Simulation summary

When the gas-phase dissociative ionization e⁻ + BMe2(tBu) → BMe2⁺ + tBu + 2 e⁻ is calculated with PBE0-D3(BJ)//ωB97X-D3(BJ) (remark: not checked against measurements), the thermodynamic threshold energy at 0 K is 9.81 eV.
When the gas-phase ion-pair formation e⁻ + Ge(hmds)(OH) → Ge(hmds)⁺ + OH⁻ + e⁻ (hmds: bis(trimethylsilyl)amido) is calculated with B2GP-PLYP-D3(BJ)//ωB97X-D3(BJ) (remark: not checked against measurements), the thermodynamic threshold energy at 0 K is 8.26 eV.
We ran CCSD(T)//ωB97X-D3(BJ) on the gas-phase dissociative electron attachment e⁻ + GeCl3(OEt) → GeCl3⁻ + OEt (remark: not checked against measurements; a structure keeps a stray imaginary mode) and found that its thermodynamic threshold energy at 0 K is 0.00 eV.
We ran CCSD(T)//ωB97X-D3(BJ) on the gas-phase DEA channel SiH(NiPr2) + e⁻ → SiH⁻ + NiPr2 (remark: not checked against measurements) and found that its thermodynamic threshold energy at 0 K is 2.81 eV.
When the gas-phase dissociative electron attachment e⁻ + BCl2(iPr-amd) → BCl(iPr-amd)⁻ + Cl (iPr-amd: N,N'-diisopropylacetamidinato) is calculated with B2GP-PLYP-D3(BJ)//ωB97X-D3(BJ) (remark: not checked against measurements), the thermodynamic threshold energy at 0 K is 3.91 eV.
We ran CCSD(T)//ωB97X-D3(BJ) on the gas-phase dissociative electron attachment e⁻ + SnF4(NH3) → SnF3(NH3) + F⁻ (remark: not checked against measurements) and found that its thermodynamic threshold energy at 0 K is 1.59 eV.
When the gas-phase dissociative electron attachment e⁻ + MgH(NEt2) → Mg(NEt2) + H⁻ is calculated with CCSD(T)//ωB97X-D3(BJ) (remark: not checked against measurements), the thermodynamic threshold energy at 0 K is 2.31 eV.
When the gas-phase dissociative ionization e⁻ + MnEt(CO)5 → MnEt(CO)4⁺ + CO + 2 e⁻ is calculated with PBE0-D3(BJ)//ωB97X-D3(BJ) (remark: not checked against measurements; the double hybrid and the other functionals disagree), the thermodynamic threshold energy at 0 K is 8.81 eV.
We ran ωB97M-V//ωB97X-D3(BJ) on the gas-phase dissociative ionization e⁻ + PdCl2(cod) → PdCl(cod)⁺ + Cl + 2 e⁻ (cod: 1,5-cyclooctadiene) (remark: not checked against measurements) and found that its thermodynamic threshold energy at 0 K is 9.98 eV.
When the gas-phase dissociative electron attachment e⁻ + Hf(OMe)4 → Hf(OMe)3 + OCH3⁻ is calculated with CCSD(T)//ωB97X-D3(BJ) (remark: not checked against measurements), the thermodynamic threshold energy at 0 K is 3.62 eV.
When the gas-phase ion-pair formation e⁻ + MgCpCl → MgCp⁺ + Cl⁻ + e⁻ is calculated with B2GP-PLYP-D3(BJ)//ωB97X-D3(BJ) (remark: not checked against measurements), the thermodynamic threshold energy at 0 K is 7.91 eV.
When the gas-phase dissociative ionization e⁻ + MgCp(tBu) → MgCp⁺ + tBu + 2 e⁻ is calculated with ωB97M-V//ωB97X-D3(BJ) (remark: not checked against measurements), the thermodynamic threshold energy at 0 K is 8.63 eV.
When the gas-phase ion-pair formation e⁻ + TeMe(OSiMe3) → Te(OSiMe3)⁻ + CH3⁺ + e⁻ is calculated with B2GP-PLYP-D3(BJ)//ωB97X-D3(BJ) (remark: not checked against measurements), the thermodynamic threshold energy at 0 K is 9.99 eV.
When the gas-phase dissociative electron ionization of TiCl4(py) with loss of Cl⁺, leaving neutral TiCl3(py) and 2 outgoing electrons (py: pyridine) is calculated with r2SCAN-D4//ωB97X-D3(BJ) (remark: not checked against measurements), the thermodynamic threshold energy at 0 K is 16.47 eV.
When the gas-phase dissociative ionization e⁻ + ZnMe(NMe2) → ZnMe + NMe2⁺ (rearranged) + 2 e⁻ is calculated with ωB97M-V//ωB97X-D3(BJ) (remark: not checked against measurements), the thermodynamic threshold energy at 0 K is 8.71 eV.
When the gas-phase dissociative ionization e⁻ + Cr(CO)4(NCMe) → Cr(CO)4⁺ + MeCN + 2 e⁻ (NCMe: acetonitrile) is calculated with B2GP-PLYP-D3(BJ)//ωB97X-D3(BJ) (remark: not checked against measurements; a ground state's spin is unsure), the thermodynamic threshold energy at 0 K is 9.55 eV.
When the gas-phase dissociative electron attachment e⁻ + SiI(OMe)3 → Si(OMe)3 + I⁻ is calculated with CCSD(T)//ωB97X-D3(BJ) (remark: not checked against measurements), the thermodynamic threshold energy at 0 K is 0.63 eV.
When the gas-phase ion-pair formation e⁻ + SnH(NMe2)2 → SnH(NMe2)⁻ + NMe2⁺ (rearranged) + e⁻ is calculated with ωB97M-V//ωB97X-D3(BJ) (remark: not checked against measurements), the thermodynamic threshold energy at 0 K is 6.12 eV.
We ran CCSD(T)//ωB97X-D3(BJ) on the reaction MoO2Cl2(OH2)(g) + e⁻ → MoOCl2(OH2)⁻(g, weakly bound fragment complex) + O(g) (remark: not checked against measurements; some of this molecule's thresholds have a large triples correction) and found that its thermodynamic threshold energy at 0 K is 4.04 eV.
We ran CCSD(T)//ωB97X-D3(BJ) on the gas-phase dissociative electron attachment e⁻ + Te(NEt2)(OH) → Te(NEt2)⁻ + OH (remark: not checked against measurements) and found that its thermodynamic threshold energy at 0 K is 1.07 eV.
We ran PBE0-D3(BJ)//ωB97X-D3(BJ) on the gas-phase ion-pair formation e⁻ + Mg(NMe2)2 → Mg(NMe2)⁻ + NMe2⁺ (rearranged) + e⁻ (remark: not checked against measurements) and found that its thermodynamic threshold energy at 0 K is 7.38 eV.
We ran B2GP-PLYP-D3(BJ)//ωB97X-D3(BJ) on the gas-phase dissociative electron attachment e⁻ + Ti(OMe)4(NHMe2) → Ti(OMe)3(NHMe2)⁻ + OCH3 (remark: not checked against measurements; a ground state's spin is unsure; an electronic state is unsure) and found that its thermodynamic threshold energy at 0 K is 4.65 eV.
When the gas-phase ion-pair formation e⁻ + MgCp(vinyl) → MgCp⁺ + C2H3⁻ + e⁻ is calculated with PBE0-D3(BJ)//ωB97X-D3(BJ) (remark: not checked against measurements), the thermodynamic threshold energy at 0 K is 9.02 eV.
We ran CCSD(T)//ωB97X-D3(BJ) on the dissociation of an isolated VF5 molecule into VF4 and F⁻ upon capture of a free electron (remark: not checked against measurements; some of this molecule's thresholds have a large triples correction; a structure keeps a stray imaginary mode) and found that its thermodynamic threshold energy at 0 K is -0.64 eV.